alpha-Al2O3, Ge_Al–O_i, charge 0, spin 1/2, about C1 symmetry, nucleus: O with 1 O at 1.85 Å and 3 Al at 1.85 to 2.01 Å, part of the defect and with the most spin
functional: DD-PBE0 on HSE06 geometries
remark: this charge is never the stable one
¹⁷O hyperfine coupling (A_xx + A_yy + A_zz)/3: -63.3 MHz
¹⁷O anisotropic hfi parameter (A∥ − a)/2: -93.4 MHz
C_Q(¹⁷O): -6.87 MHz
Voronoi spin population of the atom: 0.523 electrons

WSi2 [I4/mmm], Cl interstitial migration, fastest diffusion direction, in the (001) plane, p(HCl) = p(H2) = 1 bar, assuming a dilute solution and no compound formation
functional: r2SCAN + harmonic transition-state theory
remark: not checked against measurements
log10 P (permeability in atoms/m/s, T = 100 °C): -137.1
log10 P (permeability in atoms/m/s, T = 400 °C): -68.3
log10 P (permeability in atoms/m/s, T = 800 °C): -36.4

TiSi2 [Fddd], point defect P_i, a further low-energy defect structure, host Si dislodged to an off-lattice position by P taking its site, 5 Ti and 8 Si around the P atom, which lies 0.04 Å from the closest ideal Si site
functional: RPBE on rescaled r2SCAN geometries
remark: not checked against measurements; the lowest interstitial has a host atom off its site, which may take a high barrier to reach
energy relative to the most stable r2SCAN site (P with 5 Ti and 9 Si neighbors, host Si displaced off the lattice sites) excluding zero-point energy: 0.01 eV

gaseous Pt(NH2)(acac), name: (acetylacetonato)(amido)platinum
functional: binary-encounter-Bethe (BEB) theory on G0W0 levels//ωB97X-D3(BJ)
remark: not checked against measurements
maximum total EI cross section: 26.9 Å²
electron kinetic energy at the ionisation cross-section peak (E_peak): 76 eV

hydroxylated monoclinic HfO2(-111), with 2.3 terminal OH and 2.3 bridging OH per nm², band of the Hf-O stretch of O bonded to three Hf and Mo (mixed with the Hf-O stretch of O bonded to Hf and Mo; Mo-O stretch of O bonded to three Hf and Mo; one mode per cell) at the reacting site before the step O-H* + O-MoO2Cl* → (O)2MoO2* + HCl (earlier: MoO2Cl2 binds at O-H and loses Cl as HCl), 1.3 nm² cell
functional: rev-vdW-DF2
remark: other bonds also changed, which the equation doesn't show
mean bond distance of the stretching bonds: 2.169 Å

clean iridium (111) surface, ordered monolayer of the alcohol C4H10O (R-OH → RO* + ½ H2, R = butyl), coverage 5.24 molecules nm⁻², 1 per surface cell
functional: rev-vdW-DF2
remark: not checked against measurements
bare-surface work function Φ_0: 5.79 eV

the reaction Ru(EtCp)2* + O* → Ru(EtCp)* + cyclo[C(CH2CH3)(O)CHCHCHCH]* on Ru(0001) precovered with 7.5 O per nm², 1.59 nm² cell
functional: optB88-vdW//rev-vdW-DF2
remark: the same calculation in rev-vdW-DF2 missed its lab check on clean surfaces' barriers; the path may rise further; only an estimate, as no saddle converged
barrier height from the separately adsorbed reactants: 1.44 eV

surface reaction Si3H8* → SiH3SiH2SiH2* + H* on silicon-terminated NbSi2(10-12) precovered with 7.8 CH3/nm², A = 1.53 nm²
functional: r2SCAN+rVV10//rev-vdW-DF2
remark: the same calculation in rev-vdW-DF2 missed its lab check on clean surfaces' barriers; the surface itself rearranges; may include a further rebuilding of the surface; getting through the layer probably has a higher barrier; it binds differently on the clean surface; the top lies below the separated reactants or products
ΔE_TS relative to the clean surface (gas-phase reference for both): 1.13 eV

Y-substituted m-phase ZrO2 (P21/c) with an Y cation fraction of 12.5% and a compensating O-vacancy fraction of 3.12%, in-plane lattice fixed to the polar phase's (001) plane at 0% biaxial strain, most stable orientation of this phase, one Zr28Y4O62 special quasirandom structure
functional: r2SCAN+rVV10
calculated density: 5.706 g/cm³
effective phonon frequency of the polar modes: 340 cm-1

a-Na2Si2O5, one Ar atom, most favorable site in one cell, center to nearest glass atom 2.35 Å before insertion, shortest contact after insertion 2.73 Å for Ar–Na
functional: rev-vdW-DF2 on r2SCAN+rVV10 geometries
remark: not checked against measurements; a learned potential made the glass
incorporation energy E_inc (free-gas reference, negative means bound): 0.52 eV

α-cristobalite SiO2(101), Si–H coverage 4.9 nm⁻², recoil ejection of Si from the surface, T = 0 K, cell area A = 1.63 nm², E_recoil = 30.41 eV, outward and ⊥ surface, Si bound to 4 substrate O atoms, height −2.36 Å relative to the topmost atom, single trajectory
functional: r2SCAN molecular dynamics
potential energy change at 37.11 fs: 21.07 eV
potential energy change at 46.88 fs: 22.31 eV
potential energy change at 60.88 fs: 23.25 eV
potential energy change at 97.14 fs: 23.91 eV
potential energy change at 127.14 fs: 23.21 eV

amorphous In-Zn oxide (In:Zn = 1:1), In atom (with a share of the trapped electrons; neighbours O at 2.17, 2.18, 2.28, 2.31 and 2.44 Å; nearest metal In at 2.78 Å; 4.45 Å from the defect) at interstitial H (charge -1; as a hydroxyl; nearest metals In at 2.5 Å, In at 2.5 Å, In at 2.7 Å, Zn at 2.8 Å and In at 2.9 Å)
functional: LAK on r2SCAN geometries
remark: such values missed their lab check, which had only other elements; a learned potential made the glass; it may ionize in a larger cell; metals trap two of the electrons, and in HSE06 such forms are almost never as stable as charge +1
indium-115 quadrupolar coupling C_Q: -253 MHz
η (EFG): 0.64

wurtzite AlN [P63mc], Be_Al–C_N, C1-symmetric defect with net charge +4
functional: HSE06 at r2SCAN's lattice
mean C–N distance over 2 neighbors of the defect C atom in a 72-site cell with one k-point: 1.390 Å
mean Be–N distance over 2 neighbors of the defect Be atom in a 72-site cell with one k-point: 1.676 Å

interstitial H in non-crystalline Ga-Zn oxide of metal ratio Ga:Zn = 5:1, structure 5, 174 atoms per cell
functional: r2SCAN + transition-state theory
remark: a learned potential made the glass; the activation energy is too high, to judge by measurements
log10 of the Arrhenius prefactor of the diffusivity in cm²/s for charge +1 between 100 and 400 °C: -1.9

amorphous ternary oxide containing gallium and zinc in a mole ratio of 1 to 2, Zn atom (with a share of the trapped electrons; neighbours O at 1.90 and 2.13 Å; nearest metal Zn at 2.38 Å; 1.71 Å from the defect) at an O vacancy with one H 4.0 Å away (charge -1; as H on metal; the missing O was bonded to 1 Ga and 2 Zn; the metals nearest to the vacant site are Zn at 1.4 Å, Zn at 1.7 Å, Ga at 2.1 Å, Ga at 3.1 Å and Zn at 3.2 Å)
functional: r2SCAN
remark: not checked against measurements; a learned potential made the glass; metals trap two of the electrons, and in HSE06 such forms are almost never as stable as charge +1; without the cell's charged background, about 0.2 eV higher per unit of positive charge; with the core hole its sign may differ
Zn 1s XPS binding energy shift (initial-state approximation) referenced to the mean of all Zn sites in the defect-free film: 0.73 eV
initial-state chemical shift of the Zn 1s XPS binding energy from the same atom's defect-free value: 0.14 eV

amorphous ternary oxide containing indium and zinc in a mole ratio of 1 to 5, O atom (bonded to 3 In and 1 Zn; 2.94 Å from the defect) at an O vacancy holding two H (charge 0; as two H on metals; the missing O was bonded to 2 In and 2 Zn; nearest metals Zn at 1.9 Å, In at 2.2 Å, In at 2.5 Å, Zn at 2.7 Å and Zn at 3.6 Å)
functional: r2SCAN
remark: not checked against measurements; a learned potential made the glass; with the core hole its sign may differ
O 1s XPS binding energy shift (initial-state approximation) referenced to the mean of all O sites in the defect-free film: 0.41 eV
initial-state chemical shift of the O 1s XPS binding energy from the same atom's defect-free value: 0.08 eV

BeTe [F-43m], (100) surface, Te termination, Be site 1.37 Å deeper than the outermost atom, 19.8 Å slab with Be-terminated back face, cleaved at a 1.42 Å interplanar gap, geometry optimized with 1×1 periodicity
functional: r2SCAN
remark: the clean faces are a reconstruction, which may need heat to form; may depend on the slab's thickness
outward displacement from the ideal bulk position: 0.02 Å
magnitude of the lateral shift from the unrelaxed bulk position: 0.00 Å
Bader charge: 1.52 e
shortest Be-Te interatomic distance: 2.424 Å

bulk ScF3 [Pm-3m], etch reaction ScF3(s) + 2 C2H6(g) → ScF(C2H5)2(g) + 2 HF(g)
functional: ωB97M-V//r2SCAN+rVV10
remark: only r2SCAN+rVV10 has a lab check's verdict
overall ΔE per removed atom: 9.03 eV

aqueous cleavage of the Si-Si bond of SiH(OSiH3)2-SiH3 (a cluster model of silicon's native oxide) by water (helped by H3PO4), 3 added explicit waters, c(etchant) = 1 mol/L, along the associative path
functional: ωB97M-V/SMD//B3LYP-D4
remark: this method missed its lab check
Gibbs free energy of the reactant complex relative to the separated reactants at 25 °C: 35.3 kJ mol⁻¹
ΔG‡(TS1) vs. separated reactants (Si–O formation + H transfer, 25 °C): 90.2 kJ mol⁻¹
free energy ΔG of the reaction intermediate referenced to infinitely separated reactants (adduct, 25 °C): 77.6 kJ mol⁻¹
free energy of the second transition state (Si–Si bond breaking, 2 hydrogen transfers) with respect to the isolated reactants at 25 °C: 106.8 kJ mol⁻¹
G(product complex) − G(separated reactants) at 25 °C: -94.4 kJ mol⁻¹

amorphous ternary oxide containing indium and gallium in a mole ratio of 1 to 2, O atom (bonded to 2 In and 2 Ga; 3.10 Å from the defect) at an O vacancy holding one H (charge +1; as H on metal; the missing O was bonded to 2 In and 1 Ga; nearest metals Ga at 1.9 Å, In at 2.7 Å, Ga at 3.0 Å, Ga at 3.2 Å and In at 3.2 Å)
functional: r2SCAN
remark: not checked against measurements; a learned potential made the glass; without the cell's charged background, about 0.2 eV higher per unit of positive charge; with the core hole its sign may differ
O 1s XPS binding energy shift (initial-state approximation) referenced to the mean of all O sites in the defect-free film: -0.14 eV
initial-state chemical shift of the O 1s XPS binding energy from the same atom's defect-free value: -0.11 eV

TaN(110)/Pca2_1-Hf0.5Zr0.5O2(001)/TaN(110) heterostructure under short-circuit boundary conditions, abrupt monodomain MFM stack, ordered alloy of 8 cation layers, rs-TaN strained to the ferroelectric's lattice, P with respect to cubic fluorite
functional: LDA on r2SCAN+rVV10 geometries
remark: the same calculation in r2SCAN+rVV10 missed its lab check; includes any change in the interface's bonding
electron barrier change ΔΦ_n upon polarization switching (away from the electrode minus toward it): 0.74 eV

unsupported 6-cation-layer Hf0.5Zr0.5O2 (-111) slab cleaved from the monoclinic P21/c phase, Hf and Zr in alternate planes, 2×1 cell, bare, doped with 2 La for Hf and 1 O vacancy per 88 Å² cell, dopants in the outermost cation layer
functional: r2SCAN+rVV10
remark: not checked against measurements; the k-mesh can miss a band edge
ionisation energy at the face closer to the dopants: 6.00 eV
energy from the valence band maximum to the vacuum level at the far face: 6.84 eV
E_EA at the dopant-side face: 2.05 eV
EA (far face): 2.89 eV
calculated bandgap energy (counting any surface states): 3.95 eV

a Si vacancy near the interface of Si4O5N2 on Si(001), 5.1 Å into the Si from interface 1, at a site bonded to 4 Si
functional: r2SCAN
remark: one site in one model; a nearby site is lower; a lower state of another sort isn't counted; the same calculation in HSE06 missed its lab check
effective electron correlation energy, U_eff, of the defect in charge state -1: 0.15 eV

aqueous conversion of [Ta(C6H6NO6)(OH)2(H2O)] (pentagonal bipyramidal, singlet, ligand bound by 1 amine N and 3 carboxyl O) to [Ta(C6H6NO6)(OH)2] (octahedral, singlet, ligand bound by 1 amine N and 3 carboxyl O), balanced by liquid water; ligand, in any protonation state: nitrilotriacetate
functional: ωB97M-V/SMD//B3LYP-D4 with no outer waters
remark: not checked against measurements
standard Gibbs free energy change at 25 °C: 13.2 kJ mol⁻¹

C [Fd-3m], Ni on C's site, charge -2, spin 1, about C3v symmetry, nucleus: Ni with 4 C at 1.77 to 1.78 Å, part of the defect and with the most spin
functional: r2SCAN on HSE06 geometries
Voronoi spin population of the atom: 1.064 electrons

NaCl-type CaO with 2 Zn substituted for Ca per 16 formula units, single quasirandom configuration, fully relaxed at zero pressure
functional: PBEsol
remark: not checked against measurements
energy with respect to 0.875 rock-salt CaO + 0.125 wurtzite ZnO: 79.0 meV per formula unit

an adatom of F on free-standing monolayer MoS2 (2H) under 2% biaxial compression
functional: r2SCAN+rVV10
remark: such values missed their lab check
(+/0) donor level above the valence band: 0.50 eV
(+/0) donor level below the conduction band: 1.52 eV
(+1/0) charge transition level relative to the vacuum level: -5.60 eV
(0/-) acceptor level above the valence band: 1.12 eV
(0/-) acceptor level below the conduction band: 0.91 eV
(0/-1) charge transition level relative to the vacuum level: -4.98 eV

the gas-phase insertion Ta(CH3)3Cl2 + SiCl2 → Ta(SiCl2CH3)(CH3)2Cl2
functional: ωB97X-D3(BJ)
ΔS of reaction at 1 bar and 298 K: -170.4 J/(mol K)
ΔZPE_rxn: 9.8 kJ mol⁻¹

Al,Gd-codoped polar orthorhombic (Pca2_1) Hf0.5Zr0.5O2 with Al on 3.12% and Gd on 3.12% of the cation sites and compensating vacancies on 1.56% of the O sites, zero external stress, one special quasi-random Hf15Zr15AlGdO63 cell, domain-wall-free switching with interchange of the spacer and polar layers
functional: HSE06 on r2SCAN+rVV10 geometries
remark: not checked against measurements; the band's highest image may be no saddle; may be too low, as this method's own top may lie elsewhere; another path to the same state is lower
ΔE_sw (switching barrier): 33.6 meV per formula unit

polar orthorhombic (Pca21) HfO2 with Ga on 9.38% of the cation sites and V on 9.38% of the cation sites, stress-free, one quasi-random Hf26Ga3V3O64 cell, single domain, axis 1 the long one and 3 along the polarization as counted from fluorite
functional: r2SCAN+rVV10
remark: functionals disagree widely
clamped-ion e33: 0.51 C/m²
ionic contribution to the piezoelectric coefficient e33: -2.02 C/m²

interstitial H in non-crystalline Sn-Zn oxide of metal ratio Sn:Zn = 2:1
functional: DD-PBE0
remark: a learned potential made the glass; not checked against measurements
std. dev. over sites of the lowest single-hop barrier for the proton to move to another O, charge +1: 0.16 eV

MFM capacitor at 0 V (ferroelectric: tetragonal P4mm PbZr0.5Ti0.5O3 (001), both electrodes: Pd (001)), film of 17 cation planes with PbO ends, ordered alloy supercell, fcc Pd electrodes strained to match it, single polarization domain
functional: r2SCAN+rVV10
remark: not checked against measurements
lower principal epitaxial strain of the electrode on the film (tensile positive): 2.3 %
algebraically larger principal strain of the electrode made commensurate with the film (compression negative): 2.3 %